Calculated properties

FrCr(CO3)2 [R-3] was studied in r²SCAN+U, where its average Fr Bader charge equals 0.93 e, its average Cr Bader charge equals 1.98 e, its average C Bader charge equals 2.38 e and its average O Bader charge equals -1.28 e.

Y2Ge [P-62m, No. 189] was studied in r2SCAN meta-GGA, where its average Y Bader charge equals 1.25 e and its average Ge Bader charge equals -2.49 e.